Computed values

At the MACE-MPA-0 (machine-learned potential) level, orthorhombic HfO₆Sr₂Ti in Amm2, no. 38 shows a shear modulus (Hill average) of 78.67 GPa, a Young's modulus (Hill average) of 197.4 GPa, a Poisson's ratio (Hill average) of 0.255, a longitudinal speed of sound in a polycrystal of 6.236 km/s, a transverse speed of sound in a polycrystal of 3.577 km/s and an elastic Debye temperature of 497.6 K.